First-principles data

PBEsol (partly with r²SCAN force constants) + T-matrix and Boltzmann transport run on wurtzite ZnO [P63mc], B on O's site, charge +3, B relaxed off the site, like an interstitial beside a vacancy, no free-carrier scattering, 1e20 defects/cm³ (remark: the same calculation in r2SCAN missed its lab check on dopants that give free carriers; the defect's scattering is probably a little low; from a small supercell, whose images affect the defect strongly; the force constants are rough) finished: κ_lat perpendicular to c at 300 K = 18.2 W/m-K, κph(300 K) along c = 18.6 W/m-K
HSE06 (partly with r²SCAN force constants) + T-matrix and Boltzmann transport run on ZnInGaO4 [R3m], potassium incorporated on the indium sublattice, ordered approximant, 1e20 defects/cc, each with charge -2, excl. free-carrier scattering, directional avg. (remark: the same calculation in r2SCAN missed its lab check on dopants that give free carriers; the real, disordered material conducts heat much less well) finished: phonon thermal conductivity at 300 K with the defect's mass mismatch but unchanged force constants = 23.2 W/m-K
r²SCAN + T-matrix and Boltzmann transport run on AlSb, tantalum incorporated on the aluminum sublattice, neutral defect with 2 unpaired electrons, concentration 1 × 10²⁰ cm⁻³ (remark: this method missed its lab check; leaves out scattering by the defect's spin or reorientation) finished: lattice thermal conductivity κL at 300 K for a boundary mean free path of 20 nm = 4.56 W/m-K, lattice thermal conductivity κL at 300 K for a boundary mean free path of 100 nm = 9.31 W/m-K, lattice thermal conductivity κL at 300 K for a boundary mean free path of 1000 nm = 15.9 W/m-K
HSE06 (partly with r²SCAN force constants) + T-matrix and Boltzmann transport run on ZnTe [F-43m], Si on Zn's site, neutral, Si relaxed off the site, like an interstitial beside a vacancy (remark: the same calculation in r2SCAN missed its lab check) finished: lattice thermal conductivity at 300 K for a defect concentration of 1 × 10¹⁷ cm⁻³ = 17.9 W/m-K, phononic thermal conductivity at 300 K with 1 × 10¹⁸ defects per cubic centimeter = 17.7 W/m-K, 300 K lattice thermal conductivity at a defect density of 1E19 cm-3 = 16.1 W/m-K, κL at 300 K with 1 × 10²⁰ defects/cm³ = 9.78 W/m-K, lattice thermal conductivity κL (300 K, 1e21 defects/cm³) = 3.66 W/m-K